Calculated properties

(110)-oriented monoclinic zirconium(IV) oxide surface, 7.3 Å thick by HSE06 => IP 7.04 eV
(100)-oriented Ge3LaNi surface [I4mm], 6.6 Å thick by HSE06 => electron work function 3.91 eV
C4CuK3N4 [R3c], boron-on-carbon substitution (2-fold site), 1 in every 8 substituted by r2SCAN+D3(BJ) => net magnetic moment of the simulation cell (spin only) 1 μ_B, maximum local spin moment 0.193 μ_B
TiTe2 [P63mc], sheet, 1 layer by r2SCAN+D3(BJ) => E_f -0.72 eV/atom
NiPtBi2 [P-3m1] by PBEsol => cell volume per atom 20.8 Å³/atom
AuCu3 [P6_3/mmc], lithium-on-copper substitution, 1 in every 18 substituted by SevenNet-0 (machine-learned potential) => energy of substitution -0.65 eV
AlCa2Ge4Pt3 [P-4m2], neutral hydrogen interstitial, 30-atom cell, chemical potentials of the pure elements by r2SCAN+SOC => formation enthalpy 0.46 eV
La3N2S [P-3m1], (11-20) surface, 3.8 Å film by r2SCAN => E_surf 0.79 J/m²